Formula & Space group & System & Functional & Remark & Result \\
\hline
amorphous InGaZnO4 (cooled at 3 K/ps) & - & Ga atom (bonded to 4 O and 1 H; to 4 O without the defect; 1.95 Å from the defect) at an O vacancy holding one H (charge -1; as H on metal; the missing O was bonded to 3 In; nearest metals In at 1.9 Å, In at 1.9 Å, In at 2.0 Å, Zn at 2.9 Å and Ga at 3.5 Å) & LAK on r2SCAN geometries & such values missed their lab check; a learned potential made the glass; metals trap two of the electrons, and in HSE06 such forms are almost never as stable as charge +1; includes a lasting rearrangement of the glass & C_Q (e²qQ/h) of ⁷¹Ga 6.2 MHz \\
HfZrO4 & Cmmm & Ta on Zr's site & DD-RSH-CAM & spin-orbit coupling matters here, and is left out; less sure for a partly filled d or f shell; the carriers may be the host's own; a charge may not be stable; this method missed its lab check & charge-state transition level (0/-1) referenced to the VBM 5.92 eV; charge-state transition level (0/-1) under the CBM 0.53 eV \\
Si0.5Ge0.5(100)-(2×1) with its dimer atoms each bearing one H & - & etch step (*Ge)(*GeH)(*Si)SiH + H2O(g) → (*Ge)(*Si)SiH(OH) + *GeH2 (H2O breaking the Si-Ge dimer bond), starting geometry around one Si atom: bonds of 1.49 Å (Si-H), 2.36 Å (Si-Si), 2.40 and 2.45 Å (Si-Ge), in a cell of 1.22 nm² & transition-state theory on RPBE//r2SCAN+rVV10 & r2SCAN+rVV10 missed its lab check on barriers; one random arrangement of the alloy & lg(r/s⁻¹) per free surface site at 25 °C, starting from the gas at a pressure of 1 Torr -20.0; lg(r/s⁻¹) per free surface site at 250 °C, starting from the gas at a pressure of 1 Torr -10.2; lg(r/s⁻¹) per free surface site at 600 °C, starting from the gas at a pressure of 1 Torr -4.9 \\
non-crystalline SiO2 with 4.1 surface OH per nm² & - & reaction O-H* + (O)2SiH(NMe2)* → (O)3SiH* + HNMe2 (later ligand exchange; following O-H* + SiH(NMe2)3 → O-SiH(NMe2)2* + HNMe2 and then O-H* + O-SiH(NMe2)2* → (O)2SiH(NMe2)* + HNMe2; the grafted Si is bonded to two O of the surface), slab model with a 1.45 nm² lateral cell & transition-state theory on r2SCAN+rVV10 & this method missed its lab check on barriers; may be largely strain; one patch of a glass that a learned potential made; the products lie above the transition state & log10 of the rate constant in s⁻¹ at 100 °C 3.7; log10 of the rate constant in s⁻¹ at 200 °C 5.4; log10 of the rate constant in s⁻¹ at 300 °C 6.5; log10 of the rate constant in s⁻¹ at 400 °C 7.3 \\
isolated Cu adatom at the A step of stepped Ir(111) (square microfacet) & - & - & transition-state theory on PBEsol with r2SCAN+rVV10's prefactor & the same calculation in r2SCAN+rVV10 missed its lab check on barriers & Γ_edge per path for hops along the step foot at 25 °C 25 s⁻¹; Γ_edge per path for hops along the step foot at 100 °C 5000 s⁻¹; Γ_edge per path for hops along the step foot at 250 °C 2.1e+06 s⁻¹; Γ_edge per path for hops along the step foot at 400 °C 6e+07 s⁻¹ \\
Re & P63/mmc & I1-type BSF on (0001), 2% biaxial compressive strain in the plane & r2SCAN meta-GGA & not checked against measurements & planar fault energy 66.1 mJ/m² \\
GaP & - & H interstitial, charge 0, spin 1/2, about C3v symmetry, nucleus: Ga with 4 P at 2.36 Å, 3.87 Å from the atom with the most spin, mean of 3 alike & r2SCAN on HSE06 geometries & this charge is never the stable one; the isotropic part lacks core polarization; in a test radical the isotropic part was over 25% off the all-electron value & Fermi contact term for ⁶⁹Ga 60.3 MHz; b(⁶⁹Ga) (axial hf term, A∥ = a + 2b) 3.66 MHz \\
Mo self-adatom at a close-packed step on Mo(110), W impurities filling alternate edge positions & - & - & transition-state theory on RPBE with r2SCAN+rVV10's prefactor & the same calculation in r2SCAN+rVV10 missed its lab check on barriers; the added element's arrangement is assumed & on-terrace surface-diffusion hopping rate per path at 25 °C 27 s⁻¹; on-terrace surface-diffusion hopping rate per path at 100 °C 4100 s⁻¹; on-terrace surface-diffusion hopping rate per path at 250 °C 1.3e+06 s⁻¹; on-terrace surface-diffusion hopping rate per path at 400 °C 3.1e+07 s⁻¹ \\
the reaction CH2CC* + O* → CHCC* + OH* on W(110) & - & - & optB88-vdW//rev-vdW-DF2 & the same calculation in rev-vdW-DF2 missed its lab check & activation barrier from reactants adsorbed at infinite separation 1.76 eV \\
V_O in amorphous In-Ga-O (In:Ga = 1:1 at. ratio) & - & sample-averaged value & HSE06 + transition-state theory with r2SCAN prefactors & a learned potential made the glass; not checked against measurements & E_a from an Arrhenius fit of the defect diffusivity over 100–400 °C, charge state +2 1.39 eV \\
amorphous MoO3 with an OH density of 4.1 nm⁻², as a model of native Mo oxide & - & inhibitor layer of pyridine (bound by pyridine → C5H4N* + H*), 1.46 nm² of surface per supercell & rev-vdW-DF2//r2SCAN+rVV10 & r2SCAN+rVV10 missed its lab check on layers' densities and losses; its electronic state is in doubt; one patch of a glass that a learned potential made; sensitive to the site; some protons have moved; this layer may not form & ΔE per molecule added, θ = 0 → 0.7 nm⁻² -1.65 eV; ΔE per molecule added, θ = 0.7 → 1.4 nm⁻² -0.98 eV \\
RuAl & Pm-3m & shear plane (001), shear direction [100], remaining stresses zero & r2SCAN meta-GGA & this method missed its lab check; in r2SCAN an instability sets in before the peak & ideal shear strength (first maximum of the true stress) 23.7 GPa; theoretical shear strength normalised by the shear modulus 0.177 \\
non-crystalline HfO2 with 6.7 surface OH groups per square nanometer & - & AsH3 adsorbed, 1.19 nm² of surface per supercell & HSE06-D3(BJ)//r2SCAN+rVV10 & not checked against measurements; one patch of a glass that a learned potential made & energy of molecular adsorption, with negative values meaning bound -0.68 eV \\
TS for the gas-phase reaction of WCl5 with HOSiH2OSiH2OH to give W(OSiH2OSiH2OH)Cl4 and HCl & - & doublet path; path: proton relay through the neighboring OH; second reactant: a molecular model of a pair of neighbouring silanols; surface modeled: silica & ωB97X-D3(BJ) & - & imaginary frequency magnitude 105 1/cm; q_Hirshfeld (first reactant fragment) -0.28 e; net spin population (α − β) on the first reactant moiety 0.99 \\
gas-phase reaction CH3CHNCH3 → CH3CHNCH2 + H & - & - & a collision-limit estimate on CCSD(T)//PBE0-D3(BJ) with Lindemann falloff & not checked against measurements & log10 of the upper limit to the rate constant in s⁻¹ at 300 °C in 100 Pa of N2 -17.1 \\
gaseous NbO(OMe)3 & - & name: trimethoxooxoniobium & B2GP-PLYP-D3(BJ)//ωB97X-D3(BJ) & not checked against measurements & vertical ionization energy 10.17 eV; adiabatic IP 9.62 eV; adiabatic electron affinity E_ea -0.14 eV; E(neutral) − E(anion) at the anion's equilibrium geometry 0.90 eV \\
gas-phase dissociation ZrMeCl3 → ZrCl3 + CH3 & - & - & ωB97M-V//ωB97X-D3(BJ) & not checked against measurements & D_0 3.00 eV \\
NH3/β-Ga2O3(010) adsorption system, bare surface & - & molecular adsorbate, areal density 0.73 nm⁻² & RPA+rSE@PBEsol//r2SCAN+rVV10 & the surface is metastable, as it has a lower form & adsorption energy E_ads (negative = exothermic) -1.90 eV \\
bare buckled-dimer Si(100)-p(2×2) + Cl (3.4 nm⁻²) & - & recoil ejection of Cl from the surface, 5.085 eV primary knock-on atom Cl in the topmost position, 1 Cl–Si bond to the slab, directed along the normal toward vacuum, 1.18 nm² cell, 0 K, one simulation & r2SCAN molecular dynamics & - & perpendicular kinetic energy E_⊥ of Cl at 10.14 fs 4.11 eV; perpendicular kinetic energy E_⊥ of Cl at 22.5 fs 2.75 eV; perpendicular kinetic energy E_⊥ of Cl at 37.86 fs 1.66 eV; perpendicular kinetic energy E_⊥ of Cl at 57.89 fs 0.93 eV; perpendicular kinetic energy E_⊥ of Cl at 81.65 fs 0.61 eV \\
3C-SiC & - & La substitutional on Si & DD-RSH-CAM & this method missed its lab check on levels & ZPL (h⁺ capture at q = -1) 1.48 eV; Franck-Condon shift d_FC for capture of a hole by a center of charge -1 0.49 eV; mean phonon energy ħω for hole capture at q = -1 63 meV; S (Huang–Rhys, lower bound) for h⁺ capture at q = -1 7.8; ΔE_b (classical, nonradiative hole capture, q = -1) 0.50 eV; PL peak position for radiative hole capture by the -1 charge state 0.99 eV \\
amorphous indium gallium zinc oxide with an atomic ratio of In:Ga:Zn = 4:2:3 & - & O atom (neighbours Zn at 2.01 Å (which has 5 O), In at 2.15 Å (5 O), In at 2.22 Å (6 O), In at 2.24 Å (5 O)), sample 5, generated by quenching, no defect introduced & r2SCAN meta-GGA & not checked against measurements; a learned potential made the glass & ΔE_B(O 1s, initial state) with respect to the pristine-film O average 0.03 eV \\
amorphous Si3N4 with 4.3 NH2 and 4.3 NH per nm² & - & reaction [C2H3O2]* + MoO2(acac)2 → acac* + [C2H3O2]MoO2(acac) (MoO2(acac)2 = bis(acetylacetonato)dioxomolybdenum) at a full inhibitor layer of acetic acid (bound by AcOH + NH2* → C2H3O2* + NH3; 4.3 per nm²), less one molecule per cell,, 1.16 nm² cell, gas at 10 Pa & transition-state theory on r2SCAN+rVV10 & not checked against measurements; a higher saddle may lie on the way; a structure isn't fully relaxed; crowded by its periodic images; from a constrained structure, not a true saddle; its edge-sharing tetrahedra may be unusually reactive; one patch of a glass that a learned potential made; the slab has a lower form; with estimated vibrations & log10(r_net / s⁻¹) per site at 150 °C, competing reactions neglected -32.0; log10(r_net / s⁻¹) per site at 250 °C, competing reactions neglected -26.6; log10(r_net / s⁻¹) per site at 350 °C, competing reactions neglected -23.0 \\
the (010) surface of brookite (Pbca) TiO2 & - & long axis a, bare, lowest termination found & r2SCAN+rVV10 & not checked against measurements & surface energy 1.28 J/m² \\
the gas-phase dissociative ionization e⁻ + AlH2(NiPr2) → AlH2⁺ + NiPr2 + 2 e⁻ & - & - & r2SCAN-D4//ωB97X-D3(BJ) & not checked against measurements & 0 K thermochemical threshold energy 10.96 eV \\
organosilicate glass (SiCOH) with CH3/Si = 2/3 (Si27C18O45H54 model) & - & reaction Si-CH3 + H2S → Si-SH + CH4 of one molecule with one Si-CH3 bond, product of attack on Si (linked to 3 O, 1 C) with C leaving (linked to 3 H, 1 Si, at 108°/112°/113° to the bond), for one representative linkage of 1.85 Å & r2SCAN+rVV10 & the glass is a bond-switching model & net Bader charge of the silicon atom under attack 3.14 e; AIM charge on the sulfur atom from the reactant molecule -0.72 e \\
the gas-phase protolysis ZrCl4 + N2H4 → Zr(NH2NH)Cl3 + HCl & - & - & transition-state theory with Eckart tunneling on PW6B95-D3(BJ)//ωB97X-D3(BJ) & the same calculation in ωB97M-V missed its lab check on rates & log10 k at 100 °C (high-pressure limit, k in cm³ molecule⁻¹ s⁻¹) -16.1; log10 k at 200 °C (high-pressure limit, k in cm³ molecule⁻¹ s⁻¹) -15.5; log10 k at 300 °C (high-pressure limit, k in cm³ molecule⁻¹ s⁻¹) -15.0; log10 k at 400 °C (high-pressure limit, k in cm³ molecule⁻¹ s⁻¹) -14.7 \\
amorphous Si2N2O with NH2, OH and NH surface densities of 1.7, 3.4 and 3.4 nm⁻², respectively & - & etch step (*NH)(*O)SiF2 + HCl(g) → (*O)SiClF2···*NH2 (HCl adding across the Si-N back bond; once the site has reacted with 1 HF), initial-state bond distances at the Si site: 1.58 and 1.60 Å to F, 1.62 Å to O, 1.68 Å to N, surface cell of 1.18 nm² & r2SCAN+rVV10 & one patch of a glass that a learned potential made; one site of one small amorphous model; other bonds change too; the saddle covers only a later part of the step; the surface is metastable, as it has a lower form; so low a frequency is only rough & lower limit of the transition-state imaginary vibrational frequency 86 1/cm \\
gaseous IrCl2Br & - & name: bromodichloroiridium & PBE0-D3(BJ)//ωB97X-D3(BJ) & not checked against measurements; a ground state's spin is unsure & adiabatic IP 9.34 eV; adiabatic electron affinity E_ea 3.25 eV; E(neutral) − E(anion) at the anion's equilibrium geometry 3.43 eV \\
isolated neutral Li–Cs atom pair & - & most stable electronic state found, E = 0 for the dissociated atoms & scalar-relativistic MP2 & not checked against measurements & interaction energy ΔE_int at 0.35 Å 965.2 eV; interaction energy ΔE_int at 0.4 Å 701.8 eV; interaction energy ΔE_int at 0.45 Å 526.9 eV; interaction energy ΔE_int at 0.5 Å 404.2 eV; interaction energy ΔE_int at 0.6 Å 245.7 eV; interaction energy ΔE_int at 0.7 Å 154.4 eV \\
gaseous Hf(C11H19O4)2(NEt2)2 (C11H19O4 has SMILES CC(C)(C)OC(=O)C=C([O-])OC(C)(C)C) & - & from the crystal with space group P-1, 4 formula units per primitive cell, an ordered model of a disordered crystal & rev-vdW-DF2 & - & total dipole moment μ_tot 1.06 D; mean Hf–O bond distance 2.157 Å; mean Hf–N bond distance 2.058 Å \\
gaseous IrClBr2⁺ & - & quartet, cation of: dibromochloroiridium & ωB97X-D3(BJ) & a ground state's spin is unsure & harmonic frequency 1 of 6 (lowest to highest) 61 1/cm; harmonic frequency 2 of 6 (lowest to highest) 85 1/cm; harmonic frequency 3 of 6 (lowest to highest) 93 1/cm; harmonic frequency 4 of 6 (lowest to highest) 316 1/cm; harmonic frequency 5 of 6 (lowest to highest) 339 1/cm; harmonic frequency 6 of 6 (lowest to highest) 462 1/cm \\
bare Rh(111) surface & - & Ti atom (bonded to 4 Cl, and to Rh of the surface) of intact adsorbed TiCl4, θ = 1.01 nm⁻² & RPBE ΔSCF on r2SCAN+rVV10 geometries & its lab check passed, but had no case like this; its calibration, in a metal, may not carry over; less sure for a transition metal in a compound & Ti 2p3/2 XPS peak position on a Fermi-referenced binding-energy scale calibrated with one measured line 454.83 eV \\